Computed values

| Compound | Space group | System | Method | Result |
|---|---|---|---|---|
| Mg2Zn3S5 | Cm, No. 8 | neutral Mg_Zn (site 3 of 3), 30-atom cell | PBEsol | mean outward shift of the defect site's first shell of neighbours 0.087 Å; largest shift of a host atom 0.090 Å |
| (10-10)-oriented PtAu surface | R-3m, No. 166 | 5.7 Å film | PBEsol | surface energy 1.66 J/m² |
| PtPd3Si4 | Cmc21, No. 36 | - | PBEsol | energy of formation -0.65 eV per atom |
| (001)-oriented GeSiO4 surface | P21/c, No. 14 | 9.4 Å film | HSE06@PBE | calculated band gap 4.43 eV |